Calculated properties

ordered Hf0.5Zr0.5O2 in Pc, #7, vacant Zr site, polar orthorhombic phase, Hf and Zr in alternate (001) planes, charge -3, spin 1/2, about C1 symmetry, nucleus: Zr with 7 O at 2.03 to 2.28 Å, 3.2 Å from the atom with the most spin
functional: DD-PBE0 on HSE06 geometries
remark: this charge is never the stable one; the isotropic part lacks core polarization
axial ⁹¹Zr hyperfine coupling b (A∥ = a + 2b): -0.15 MHz

monoclinic ZrO2, vacant O site next to a H interstitial, charge -2, spin 1/2, on the O site with 4 Zr at a mean 2.21 Å, about C1 symmetry, nucleus: Zr with 6 O at 2.11 to 2.29 Å, with the most spin
functional: r²SCAN on HSE06 geometries
remark: hardly checked against measurements for such a metal; the orbital term is left out, and may be large; the isotropic part lacks core polarization; in a test radical the isotropic part was over 25% off the all-electron value
axial ⁹¹Zr hyperfine coupling b (A∥ = a + 2b): 6.53 MHz